Simulation summary

Crystal; Space group; System; Theory; Remark; Result; measured
VNb2N3; Cm, monoclinic; -; revTPSS; doubtful: it includes the strain energy of another functional's geometry; formation energy -1.20 eV atom⁻¹; -
ZrTi2Se6; P-3m1, trigonal; uniaxial strain ε = -3.6% along [1-100]; LDA; without LO-TO splitting; maximum zone-center phonon frequency (no LO-TO splitting) 318 1/cm; -
Sr2Zn4InGaGe2; Amm2; -; PBEsol+D3(BJ); -; density of states within about 0.2 eV of the Fermi energy 0.244 states/eV per atom; -
In6P5Sb; C222, orthorhombic; -; r²SCAN; -; conduction-band effective mass 0.06 m0; -
Zr2Se; P-3m1, trigonal; at the lattice parameters of Zr2S; LDA; -; "density of states within about 0.2 eV of the Fermi energy 0.469 states/eV per atom; mean carrier speed at the Fermi energy 3.758 10⁵ m/s"; -
BaCuGaSi2; I-4m2, tetragonal; -; HISS; -; V/N 19.7 Å^3/atom; -
PtCu; P4/nmm, tetragonal; at the lattice parameters of PtAu; GGA-PBEsol; -; c-axis resistivity–mean free path product 15.41 10⁻¹⁶ Ω m²; -
Hf3Fe2Ni; P4/mmm; +2% uniaxial strain along [100]; MACE-MPA-0 (machine-learned potential); -; lowest q = 0 optical phonon frequency ν_opt (minus sign if imaginary) 55.01 1/cm; -
ordered CsFe2Se1.5S0.5; Amm2, orthorhombic; -; GGA-PBEsol; -; lowest q = 0 optical phonon frequency ν_opt (minus sign if imaginary) 64.91 1/cm; -
Pt3S4Se2; P3m1, trigonal; -; rev-vdW-DF2; without LO-TO splitting; maximum zone-center phonon frequency (no LO-TO splitting) 333 1/cm; -
Zn2SiO4; I-42m; -; r²SCAN+D3(BJ)-ATM; doubtful: it includes the strain energy of another functional's geometry; formation energy -2.24 eV atom⁻¹; Zn2SiO4 (willemite, R-3): formation enthalpy -1636.5 kJ/mol (298 K)
Mg2CoSn; P6_3/mmc, hexagonal; -; HSE06; -; "C33 112.4 GPa; C44 50.48 GPa; VRH Poisson's ratio 0.269; longitudinal sound velocity vl (polycrystalline) 5.179 km s⁻¹; speed of sound (shear waves, polycrystal) 2.912 km s⁻¹; Debye temperature from elastic constants 369.1 K"; -
Mg4CuGa; I422, tetragonal; (100)-plane biaxial strain: +3%, cell clamped out of plane; PET-MAD-S 1.6 (machine-learned potential); without LO-TO splitting; maximum zone-center phonon frequency (no LO-TO splitting) 248 1/cm; -
Sn3HgPb2S6; P-31m; -; HSE06; -; theoretical VBM–CBM gap 0.00 eV; -
Al3NAs2; I-4m2, tetragonal; -; HSE06; -; theoretical VBM–CBM gap 0.98 eV; -
HfZr2S2Se4; P3m1, trigonal; -1.5% biaxial strain parallel to (0001); HSE06+D3(BJ); -; "theoretical Eg (direct) 1.550 eV; strain energy 5.296 meV per atom; direction-averaged in-plane stress σip (positive for tension) -2.540 GPa"; -